intermetallic MgNi$_5$Ga$_2$ (space group I4/mmm); r2SCAN; Fermi-level density of states: 0.53 per eV per atom
intermetallic Ba$_8$Rh$_3$Ag$_2$ (space group C2/m); r2SCAN; Fermi-level density of states: 0.55 per eV per atom
BaCaPd4In2 (space group P-6m2); r2SCAN; Fermi-level density of states: 0.42 per eV per atom
intermetallic Sr$_6$Ca$_{12}$Mg (space group R-3); r2SCAN; Fermi-level density of states: 1.29 per eV per atom